First-principles data

Formula & System & Method & Remark & Smallest-magnitude principal value of the ⁶⁹Ga hyperfine tensor [MHz] & Gallium-69 hyperfine parameter along the principal axis of second-strongest coupling [MHz] & Principal value of A(⁶⁹Ga) with the greatest magnitude [MHz] \\
\hline
alpha-GaN & substitutional magnesium on the gallium site complexed with substitutional iron on the gallium site, charge 0, spin 2, about Cs symmetry, nucleus: Ga with 4 N at 1.91 to 1.98 Å, 3.21 Å from the atom with the most spin, mean of 2 alike & HSE & the isotropic part lacks core polarization & 8.81 & 9.51 & 12.4 \\